Crystal	Symmetry	Case	Theory	Remark	Result
ZrCo₅	F4̄3m, cubic	neutral missing Zr atom, 24 atoms/cell	DFT (PBEsol)	-	N(E) within ~0.4 eV of EF 1.355 states/eV per atom; spin polarization ratio near the Fermi energy -68.58 %; net magnetic moment of the simulation cell (spin only) 29.46 μ_B; largest local spin magnetic moment μ_spin 1.798 μ_B
BaPdGeSi2	I4mm	-	SG4	-	N(E) within ~0.4 eV of EF 0.338 states/eV per atom
Y₃RhZn₂	P4/mmm, tetragonal	Pt-on-Rh substitution, substitution level 1/4	DFT-LDA	-	N(E) within ~0.4 eV of EF 0.717 states/eV per atom
Ti₆PtGe₂	P6̄2m, hexagonal	neutral Ti antisite on the Ge site, 27 atoms/cell	HSE06 hybrid DFT	-	N(E) within ~0.4 eV of EF 0.675 states/eV per atom
HfTiAuCu	P4mm, tetragonal	Co-on-Cu substitution, doped with 12.5% cobalt	r2SCAN meta-GGA	-	N(E) within ~0.4 eV of EF 0.591 states/eV per atom
AgSO4	P-1	-	v2-sregTM	-	N(E) within ~0.4 eV of EF 0.321 states/eV per atom
A15 Nb3Pb	Pm-3n	-	DFT-LDA	-	N(E) within ~0.4 eV of EF 1.156 states/eV per atom
Ti₄MoSi₃	Cmmm, orthorhombic	-	r2SCAN+D3(BJ)	-	N(E) within ~0.4 eV of EF 0.720 states/eV per atom
CaPt₇Sb₂P₂	I4/mmm, tetragonal	neutral missing Sb atom, 24 atoms/cell	HSE06 hybrid DFT	doubtful: the average over energy may be far from the value at the Fermi level itself, and can even change the other way	N(E) within ~0.4 eV of EF 0.299 states/eV per atom
Sr5Ge3	I4/mcm	-	rev-vdW-DF2	-	N(E) within ~0.4 eV of EF 0.544 states/eV per atom
CeNi2Al3	P6/mmm	Lu substituting for Ce, 1 in 6	r2SCAN meta-GGA	doubtful	N(E) within ~0.4 eV of EF 1.111 states/eV per atom
Mg₇Au	Fm3̄m, cubic	Cd-on-Mg substitution (next to 12 Mg), substitution level 1/56	vdW-DF-cx	doubtful	N(E) within ~0.4 eV of EF 0.481 states/eV per atom
Nb₂WMo₄	Fmm2, orthorhombic	Ta-on-Nb substitution (next to 2 Mo, 4 Nb and 2 W), doped with 25% tantalum	optB86b-vdW	-	N(E) within ~0.4 eV of EF 0.607 states/eV per atom
Ta₃NbP₄	Pmm2, orthorhombic	neutral missing P atom (site 1 of 4), 32 atoms/cell	HSE06 hybrid DFT	-	N(E) within ~0.4 eV of EF 0.220 states/eV per atom
Nb₃V₂C₂N₃	P3m1, trigonal	-	optB88-vdW	-	N(E) within ~0.4 eV of EF 0.517 states/eV per atom
BaPd₂Al₃	P6/mmm, hexagonal	-	HSE06 hybrid DFT	-	N(E) within ~0.4 eV of EF 0.535 states/eV per atom
LaTa₆Sn₆	P6/mmm, hexagonal	neutral missing Sn atom (site 1 of 3), 26 atoms/cell	rev-vdW-DF2	-	N(E) within ~0.4 eV of EF 0.568 states/eV per atom
IrRh₄Al₅	P4/mmm, tetragonal	neutral Al antisite on the Ir site, 40 atoms/cell	r2SCAN+SOC	-	N(E) within ~0.4 eV of EF 0.322 states/eV per atom
Zr₂Cu₂P₃	P1̄, triclinic	As-on-P substitution (next to 4 Cu and 3 Zr), substitution level 1/12	r2SCAN meta-GGA	-	N(E) within ~0.4 eV of EF 0.345 states/eV per atom
Y5NiPb3	P63/mcm	neutral Ni vacancy, 36-atom cell	HSE06 hybrid DFT	-	N(E) within ~0.4 eV of EF 0.519 states/eV per atom
MgPd₄In₃	I4/mmm, tetragonal	-	HISS	-	N(E) within ~0.4 eV of EF 0.261 states/eV per atom
La3Y5S8	R-3m	-	DFT (PBEsol)	-	N(E) within ~0.4 eV of EF 0.483 states/eV per atom
BaNi₂Al₉	P6/mmm, hexagonal	-	DFT (PBEsol)	-	N(E) within ~0.4 eV of EF 0.347 states/eV per atom
YbOs₂	P6₃/mmc, hexagonal	Y-on-Yb substitution, substitution level 1/12	HSE06 hybrid DFT	-	N(E) within ~0.4 eV of EF 0.886 states/eV per atom